SiMe3(NHSiMe3) adsorbed on bare monoclinic HfO2(001), coverage 0.95 per nm², intact | r2SCAN+rVV10 (remark: the surface is metastable, as it has a lower form; at best metastable, as a reacted form is lower in r2SCAN+rVV10; a bond of the surface opens) | shortest adsorbate–surface C–Hf distance: 2.55 Å | shortest donor-H-to-acceptor distance in N-H···O hydrogen bonds from the adsorbate: 1.87 Å | largest change in d(Si–C) from the free to the adsorbed molecule: 0.060 Å | largest change in d(N–H) from the free to the adsorbed molecule: 0.016 Å | largest change in d(Si–N) from the free to the adsorbed molecule: 0.013 Å